{"formula": "InGaZnO₄ (amorphous)", "case": "O atom (bonded to 2 In, 1 Ga and 1 Zn; 3.29 Å from the defect) at an O vacancy (charge +2; the missing O was bonded to 1 Ga and 3 Zn; nearest metals Zn at 2.1 Å, Zn at 2.6 Å, Zn at 2.7 Å, Ga at 2.9 Å and In at 3.5 Å)", "xc": "HSE06 on r2SCAN geometries", "remark": "such values missed their lab check; a learned potential made the glass", "C_Q(¹⁷O) [MHz]": 2.53}